Relaxed structures from a DFT study of Al on Sn's site in free-standing monolayer SnSe (puckered)

They can include metastable forms and reference structures, such as a clean host or a free molecule. Learned potentials proposed many of the starting structures, and made any amorphous part.

A slab (AlSe50Sn49, charge -2, net moment 1 μB), relaxed in rev-vdW-DF2:
100
Lattice="21.3365 0 0 0 21.9672 0 0 0 19" pbc="T T F"
Sn 4.239 0.109 7.25
Sn 0.009 8.868 7.249
Sn 12.813 0.04 7.32
Sn 8.397 0.233 7.303
Sn 8.455 4.364 7.348
Sn 0.108 4.452 7.348
Sn 12.795 4.455 7.334
Sn 17.095 4.479 7.342
Sn 4.232 8.744 7.337
Sn 8.406 8.716 7.341
Sn 12.76 8.837 7.305
Sn 17.073 8.875 7.25
Se 19.177 11.372 7.349
Sn 4.269 13.227 7.298
Sn 8.522 13.239 7.299
Sn 12.762 13.261 7.267
Sn 17.02 13.312 7.288
Sn 21.318 13.251 7.285
Sn 4.269 17.669 7.309
Sn 8.533 17.693 7.28
Sn 17.074 17.667 7.324
Sn 21.332 17.668 7.323
Sn 12.747 17.769 7.321
Sn 17.143 0.111 7.382
Se 6.488 2.348 7.403
Se 10.7 2.5 7.418
Se 14.956 2.539 7.425
Se 10.648 6.885 7.416
Se 14.948 6.913 7.384
Se 19.162 6.947 7.381
Se 2.056 6.963 7.41
Se 2.147 11.31 7.384
Se 6.405 11.309 7.399
Se 10.663 11.3 7.377
Se 14.873 11.345 7.367
Se 2.139 15.73 7.389
Se 6.411 15.725 7.371
Se 15.002 15.745 7.38
Se 19.211 15.697 7.389
Se 10.637 15.764 7.384
Se 10.777 20.032 7.378
Se 2.112 20.091 7.427
Se 6.349 20.132 7.403
Se 15.003 20.104 7.421
Sn 0.142 0.25 7.471
Se 19.241 2.523 7.464
Se 19.31 20.204 7.502
Se 6.338 6.786 7.566
Se 2.241 2.618 7.763
Sn 4.055 4.478 9.552
Se 17.021 9.183 9.947
Se 8.61 0.242 10.015
Se 4.167 0.284 9.967
Se 12.846 0.301 10.033
Se 12.818 4.741 10.038
Se 17.078 4.727 10.049
Se 21.231 4.803 10.008
Se 4.266 9.101 10.036
Se 8.504 9.077 10.033
Se 12.79 9.108 10.008
Se 21.307 9.154 9.959
Se 0.01 13.506 9.997
Se 4.28 13.515 10.003
Se 8.551 13.517 10.004
Se 17.054 13.503 10.001
Se 12.772 13.552 9.968
Se 4.289 17.879 10.022
Se 8.514 17.937 9.99
Se 12.859 17.88 10.035
Se 17.121 17.911 10.044
Se 21.328 17.873 10.037
Se 17.116 0.376 10.087
Al 2.223 1.819 10.056
Sn 10.639 2.201 10.126
Sn 14.962 2.273 10.128
Sn 6.155 2.42 10.128
Se 8.566 4.66 10.065
Sn 2.117 6.601 10.15
Sn 10.643 6.628 10.124
Sn 14.924 6.686 10.094
Sn 19.216 6.718 10.099
Sn 2.121 11.019 10.095
Sn 6.372 11.016 10.109
Sn 10.609 11.016 10.082
Sn 14.915 11.086 10.074
Sn 19.181 11.099 10.054
Sn 2.135 15.438 10.091
Sn 19.185 15.419 10.094
Sn 6.406 15.451 10.079
Sn 10.662 15.48 10.086
Sn 14.878 15.506 10.072
Sn 2.149 19.802 10.134
Sn 6.424 19.845 10.103
Sn 14.92 19.842 10.125
Sn 10.604 19.964 10.08
Se 0.189 0.462 10.226
Sn 19.247 2.396 10.177
Sn 6.322 6.447 10.247
Sn 19.193 19.814 10.172
Se 2.863 3.314 11.751
